Calculated properties

ZrHf2SSe5 [Cm, #8], +2% (001) biaxial strain, out-of-plane dimension fixed / mTASK / computed smallest direct gap: 2.288 eV
SnAl4 [I4/m, #87] / MACE-MPA-0 (machine-learned potential) / volume: 18.4 Å³ per atom
CuLaCa2 [P4mm, #99] / r²SCAN / energy of formation: -0.02 eV per atom
MoIn4 [Im-3m] / HSE / Poisson's ratio (Hill average): 0.213 / longitudinal speed of sound in a polycrystal: 4.610 km/s / transverse speed of sound in a polycrystal: 2.784 km/s / elastic Debye temperature: 311.0 K
Ru2Al3 [I4/mmm], +1% uniaxial strain along [100] / r²SCAN / computed band gap: 0.00 eV
Zn2SnCdTe4 [I-4, #82], under uniaxial strain of +1.5% in the [001] direction / GGA-PBEsol (remark: without LO-TO splitting) / top optical phonon: 177 cm⁻¹
Ga2Al5P4Sb3 [R3m] / PET-OMat-S (machine-learned potential) / volume: 24.6 Å³ per atom
Ni2PdO4 [Cmmm] / GGA-PBEsol / net moment: 0.00 μB per atom
Nb3W [Fm-3m] / HSE / density of states within about 0.2 eV of the Fermi level: 0.925 states/eV per atom / mean Fermi velocity: 6.844 10⁵ m/s
SnCu3Sr2 [R-3m, #166] / vdW-DF2 / volume: 24.3 Å³ per atom
Cu3MoAs2 [P-4m2] / MS-B86bl / energy of formation: 0.00 eV per atom
Zn3Au [Pm-3m, #221], constrained to the AuNi3 lattice / r²SCAN / mean distance to the nearest neighbour: 2.590 Å / mean distance from the Zn site to its 12 nearest neighbours: 2.590 Å
In2NAs [P3m1, #156], (10-10) plane strained biaxially by +3% / WC / density of states within about 0.2 eV of the Fermi level: 0.201 states/eV per atom
AuAgBaSe2 [Cmme, #67] / DFT-LDA / computed smallest direct gap: 0.720 eV
BP [P-6m2, #187], under uniaxial strain of -3% in the [1-100] direction / r²SCAN+rVV10 / lowest optical phonon at the zone centre (negative if imaginary): 38.80 cm⁻¹
Mg2In3GaO8 [R-3m], -1.2% biaxial strain in the (11-20) plane / r²SCAN / energy relative to the unstrained cell: 3.013 meV/atom / mean in-plane stress, positive in tension: -3.312 GPa